Crystal; Symmetry; Case; Method; Result
In3AlP2As2; Amm2; +1.5% uniaxial strain along [001]; WC; theoretical Eg (direct) 0.348 eV
InAlO₃; R32; -; DFT (r2SCAN); "lowest zone-centre optic mode frequency (negative when imaginary) 155.1 1/cm; mean κ_lat (T = 300 K) 8.779 W/(m K); κL (⊥ c, 300 K) 8.935 W/(m K); κph ∥ c at 300 K 8.465 W/(m K); Tr(κL)/3 at 300 K with zero isotopic mass variance 8.785 W/(m K)"